Simulation summary

| Compound | Case | Theory | Remark | Result |
|---|---|---|---|---|
| gas-phase reaction MoO2F → MoO2 + F | - | r²SCAN-D4//PBE0-D3(BJ) | - | reaction enthalpy at 298 K 576.8 kJ/mol |
| reaction MoCp(CO)2(NO)* → MoCp(CO)(NO)* + CO* on Mo(110) precovered with 11.4 H per nm² | slab cell with a surface area of 1.75 nm² | harmonic transition-state theory on RPBE//rev-vdW-DF2 | an adsorbed state may be short-lived; the barrier may be too high, as the path starts above the reactants' lowest state; may be too fast, as any rise to the separated fragments isn't counted | log10 of the forward rate constant in s⁻¹ (200 °C) -0.1; log10 of the forward rate constant in s⁻¹ (300 °C) 2.2; log10 of the forward rate constant in s⁻¹ (400 °C) 3.8 |
| pair of neutral Ni and Bi atoms in vacuum | lowest electronic state found, relative to the separated-atom limit | scalar-relativistic CCSD(T) | not checked against measurements; lacks spin-orbit coupling, which matters here; less sure, as one determinant describes the pair poorly | interaction energy (2 Å apart) 0.134 eV |
| a-Si3N4 surface bearing 4.3 NH2 groups and 4.3 NH groups per nm² | reaction [C6H5O]* + MoO2Cl2 → Cl* + [C6H5O]MoO2Cl at a full inhibitor layer of phenol (bound by phenol → C6H5O* + H*; 1.7 per nm²), in-plane cell area 1.16 nm² | HSE06-D3(BJ)//r²SCAN+rVV10 | not checked against measurements; its edge-sharing tetrahedra may be unusually reactive; one patch of a glass that a learned potential made; the slab has a lower form | transition-state energy (relative to the separated reactants) 0.48 eV; activation barrier (from the adsorbed state) 2.02 eV; reaction energy (from the separated reactants to the adsorbed products) -0.65 eV; reaction energy (from the separated reactants to the separated products) 0.54 eV |
| H-terminated GaN(0001) | reaction SiH2(g) + H* → SiH3* (insertion in a surface bond) at a surface Ga atom, H on 3 of every 4 surface atoms, 1.05 nm² slab cell | ωB97M-V//r²SCAN+rVV10 | not checked against measurements; a structure isn't fully relaxed | adsorption energy before reaction (negative if bound) -1.61 eV; reaction energy (from the separated reactants to the product) -2.72 eV |
| freestanding Ga2O3 membrane with (100) faces and 6 cation layers, taken from the β polymorph (C2/m) | 12.2 × 3.0 × 5.8 Å cell setting, 2×1 lateral supercell, uptake of 1 NH3 per 35 Å² of each surface | LDA on r²SCAN+rVV10 geometries | not checked against measurements | surface energy (mean of both faces, relative to the crystal and free NH3 at 0 K) 0.28 J/m²; energy relative to the bulk β (C2/m) phase and free NH3 at 0 K 51.3 meV per cation; energy change from the bare film (per NH3 taken up, negative if favorable) -1.093 eV |
| the reaction WOI4* → WOI3* + I* on W(110) | - | rev-vdW-DF2 | this method missed its lab check; a reactant or product has no intact minimum | energy of the transition state relative to the gas-phase reactant -7.06 eV |
| gas-phase reaction TiF2Cl2 → TiF2Cl + Cl | - | a collision-limit estimate on ωB97M(2)//PBE0-D3(BJ) | not checked against measurements | log10 of an upper bound on the high-pressure rate constant in s⁻¹ (200 °C) -25.1; log10 of an upper bound on the high-pressure rate constant in s⁻¹ (300 °C) -17.7; log10 of an upper bound on the high-pressure rate constant in s⁻¹ (400 °C) -12.6 |